Computed values

formula  space group  system  theory  remark  specific surface energy [J m⁻²]
Ta₂NbCN₂  P3m1, no. 156  (112̄0) surface, 8.9 Å thick  PET-OMat-S (machine-learned potential)  -  2.7
intermetallic Y₃Fe₄Ga₄  I4̄3m, no. 217  (0 0 1) surface, 7.3 Å thick  DFT-PBEsol  -  1.7
Ni₂GaSi (nickel gallium silicide)  P4/mmm, no. 123  (1 1 0) surface, 3.9 Å thick  WC  doubtful: it includes the strain energy of another functional's geometry  1.4
ThAsS  P4/nmm, no. 129  (1 0 1) surface, 14.3 Å thick  DFT-PBEsol  -  1.0